ωB97M-V/SMD//B3LYP-D4 run on the aqueous cleavage of the Si-O bond of Si(OH)3-OSiH3 (a cluster model of SiO2) by water, 2 further explicit waters, in pure water, associative path (remark: this method missed its lab check) finished: electronic energy change on forming the reactant complex from the isolated reactants = -45.0 kJ/mol, TS1 electronic energy relative to the free reactants (Si-O bond forms) = -8.7 kJ/mol, electronic energy of the adduct intermediate relative to the separated reactants = -11.2 kJ/mol, E_elec of transition state TS2 (Si–O cleavage with 3-fold H transfer) relative to the sum of the isolated reactant energies = 30.0 kJ/mol, product complex (PC) electronic energy relative to infinitely separated reactants = -32.8 kJ/mol
ωB97M-V/SMD//B3LYP-D4 run on Si–O bond cleavage by H3PO4 in the low-k organosilicate cluster model Si(CH3)2F-OSiH3 in aqueous solution, extra explicit waters: 3, etchant: 1 M, mechanism: associative (remark: this method missed its lab check) finished: electronic energy change on forming the reactant complex from the isolated reactants = -32.1 kJ/mol, TS1 electronic energy relative to the free reactants (Si-O bond forms) = 6.0 kJ/mol, electronic energy of the adduct intermediate relative to the separated reactants = 2.9 kJ/mol, E_elec of transition state TS2 (Si–O cleavage with 3-fold H transfer) relative to the sum of the isolated reactant energies = 26.3 kJ/mol, product complex (PC) electronic energy relative to infinitely separated reactants = -35.6 kJ/mol
ωB97M-V/SMD//B3LYP-D4 run on silicon nitride wet-etch step in which aqueous HF with H3PO4 breaks the Si-N bond of the model cluster Si(OH)3-NHSiH3, associative route in 1 M pre-associated etchant with 3 extra explicit solvent waters (remark: this method missed its lab check) finished: electronic energy change on forming the reactant complex from the isolated reactants = -40.3 kJ/mol, TS1 electronic energy relative to the free reactants (Si-F bond forms) = -31.3 kJ/mol, electronic energy of the adduct intermediate relative to the separated reactants = -95.5 kJ/mol, relative electronic energy of TS2 (Si-N scission, separated reactants as zero) = -78.5 kJ/mol, product complex (PC) electronic energy relative to infinitely separated reactants = -124.2 kJ/mol
ωB97M-V/SMD//B3LYP-D4 run on the aqueous cleavage of the Si-O bond of Si(C2H5)(OH)2-OSiH3 (a cluster model of a low-k film or a silane's monolayer) by H3PO4, 3 further explicit waters, etchant at 1 mol/L, associative path (remark: this method missed its lab check) finished: electronic energy change on forming the reactant complex from the isolated reactants = -49.5 kJ/mol, Eel(TS1) − Eel(separated reactants) for Si–O bond formation with H transfer = 5.5 kJ/mol, electronic energy of the adduct intermediate relative to the separated reactants = -14.8 kJ/mol, E_elec of transition state TS2 (Si–O cleavage with 3-fold H transfer) relative to the sum of the isolated reactant energies = 19.5 kJ/mol, product complex (PC) electronic energy relative to infinitely separated reactants = -33.0 kJ/mol